[r²SCAN+rVV10] amorphous SbSe3 (remark: a learned potential made the glass): average coordination number = 2.39, formation energy relative to the pure elements = -0.0689 eV per atom